Calculated properties

cyclic C(CH₂CH₃)CH₂CH₂CH₂CH₂ adsorbed on Al-terminated NiAl(100) by RPBE//rev-vdW-DF2 (remark: the same calculation in rev-vdW-DF2 missed its lab check) -> reaction energy of formation from gaseous CH₄ and gaseous H₂ 6.32 eV
amorphous gallium zinc oxide (5:1 Ga:Zn) with one O replaced by F, at an O site originally bonded to Ga at 1.79 Å, Ga at 1.88 Å, Ga at 1.91 Å by hybrid DFT (HSE06) (remark: a learned potential made the glass; not checked against measurements; one site in one model; one of its charges may have a lower form; it settled at another place or with other bonds) -> transition level ε(−1/+1) measured down from the CBM 0.42 eV
clean Ge(001)-2×1, band of the Ge-H stretch of GeH bonded to three Ge (one mode per cell) at the reacting site after the step PH3(g) → PH2* + H* (at the two atoms of one dimer (bare Ge and bare Ge)), 2.6 nm² cell by r2SCAN+rVV10 (remark: not checked against measurements; the product may have lower forms) -> per-cell infrared absorption intensity for light polarized normal to the surface 21 km/mol
O2 adsorbed on Rh(211) precovered with 1.7 hfac per nm², 1.78 nm² cell, hfac: hexafluoroacetylacetonate by rev-vdW-DF2 (remark: the layer has a lower arrangement that the search missed; the search may have missed a lower arrangement of the layer) -> net Bader charge of the adsorbate -0.59 e, work function shift upon adsorption 0.15 eV, upper end of the adsorbate's harmonic vibrational spectrum 798 cm^-1
nitrogen on the oxygen site with added fluorine near the interface of a-SiO₂ on a-InGaZnO₄, 6.5 Å into the amorphous InGaZnO4 from interface 1 by HISS (remark: one site in one model; one charge is only metastable; the glass itself may hold the carrier; includes a wider rearrangement of the stack; an unsure charge correction; the same calculation in HSE06 missed its lab check) -> (+5/+4) charge transition level above the VBM of amorphous InGaZnO₄ -0.85 eV
non-crystalline In–Ga–Zn oxide with [In]:[Ga]:[Zn] = 10:1:1, In atom (bonded to 6 O at 2.08 to 2.34 Å), defect-free, quenched sample 6 by HSE06 on r2SCAN geometries (remark: such values missed their lab check, which had only other elements; a learned potential made the glass) -> ¹¹⁵In quadrupole coupling C_Q (eQV_zz/h) -233 MHz
amorphous Ga-Zn-O with Ga:Zn = 1:1, Zn atom (bonded to 3 O and 1 H; to 4 O without the defect; 1.67 Å from the defect) at an O vacancy holding one H (charge +1; as H on metal; the missing O was bonded to 2 Ga and 1 Zn; nearest metals Ga at 1.5 Å, Ga at 2.1 Å, Zn at 2.3 Å, Ga at 3.3 Å and Ga at 3.4 Å) by DFT (r2SCAN) (remark: such values missed their lab check; a learned potential made the glass) -> ⁶⁷Zn quadrupolar coupling constant C_Q -23.6 MHz, EFG asymmetry parameter η 0.63
reaction Ru(EtCp)2* → Ru(cyclo[C(CHCH3)CHCHCHCH])(EtCp)* + H* on Al-terminated RuAl(100) precovered with 13.6 H per nm², 1.61 nm² cell by optB88-vdW//rev-vdW-DF2 (remark: the same calculation in rev-vdW-DF2 missed its lab check on clean surfaces' barriers; any barrier to entering the layer is left out) -> transition-state energy relative to the gas-phase reactant -0.72 eV
CH₃N* → CH₂N* + H* on η2-CuAl(001) (Al/Cu-terminated, axis convention b < c < a) by rev-vdW-DF2 -> transition-state C–H bond length for the bond being broken 1.73 Å, absolute value of the transition-state imaginary frequency, frozen slab 457 cm^-1, net Bader charge of the adsorbate at the transition state -1.62 e, zero-point energy correction to the forward activation energy -0.13 eV
a-Al₂O₃/a-SiO₂ stack, Si atom (bonded to 4 O at 1.60 to 1.62 Å; 3.4 Å from the defect's centre; 4.1 Å into the amorphous SiO2 from the interface) at interstitial H (charge +1; 3.3 Å into the amorphous SiO2 from the interface) in a stack by HSE06 ΔSCF (remark: atoms' shifts narrowly missed their lab check; one small model of the interface; the frozen core made Si's shifts 12% too large in test molecules) -> ΔBE (Si 2p, same atom, with defect minus without) 0.91 eV
NiSi (space group Pnma), added S atom, having taken the site of one Ni, which it pushed off by PBEsol + defect scattering theory (remark: not checked against measurements; a host atom left its site as it relaxed; another form may be the real one; another form has nearly the same energy) -> Δρ0,avg/c in the dilute limit 35.6 μΩ cm per at.%
Ru-site Ti at the commensurate RuAl(110)/3C-SiC(111) heterointerface, Si-terminated on the SiC side, one solute atom per 1.64 nm², matched at 13:20 surface cells, rotated by 16.1°, SiC strained by 0.8% and -1.3% by DFT (r2SCAN) (remark: not checked against measurements; an idealized interface, with no sites tried inside the SiC; the host has moments that may be an artifact; includes a transfer of charge that parted faces wouldn't have) -> solute energy on the SiC fracture surface minus that on a substitutional site in bulk RuAl 0.41 eV
gaseous GeMe(OH)3, name: trihydroxy(methyl)germane by binary-encounter-Bethe (BEB) theory on G0W0 levels//ωB97X-D3(BJ) (remark: not checked against measurements) -> electron energy E_max at peak ionization cross section 84 eV
cubic diindium trioxide, Mo_In-Fᵢ associate, charge +1, spin 1/2, on the In site with 6 O at a mean 2.19 Å, about C1 symmetry, nucleus: In with 6 O at 2.13 to 2.22 Å, 3.42 Å from the atom with the most spin by DD-PBE0 on HSE06 geometries -> quadrupolar coupling constant CQ of ¹¹⁵In 191 MHz, ∫(ρ↑ − ρ↓) dV over the atom's Voronoi cell 0.005 electrons
orthorhombic ZrO₂ (zirconium(IV) oxide) (space group Pca2₁, orthorhombic), polar orthorhombic structure, axes b < c < a, in tension along [010], other stresses relaxed by DFT (r2SCAN) -> energy relative to the unstrained structure at 1% tensile strain 1.1 meV/atom, energy relative to the unstrained structure at 2.5% tensile strain 7.1 meV/atom, energy relative to the unstrained structure at 5% tensile strain 28.3 meV/atom, energy relative to the unstrained structure at 7.5% tensile strain 63.3 meV/atom, energy relative to the unstrained structure at 10% tensile strain 110.7 meV/atom, energy relative to the unstrained structure at 12.5% tensile strain 167.6 meV/atom
the intermediate in the aqueous cleavage of the Si-O bond of Si(OH)2-O in the ring Si(OH)2O(SiH2O) (a cluster model of strained SiO2) by OH⁻ with N(CH3)4⁺, 3 further explicit waters, etchant at 1 mol/L, its parts already together, associative path; at this point: adduct by B3LYP-D4/C-PCM -> internuclear distance of the scissile Si–O bond to the leaving group 1.920 Å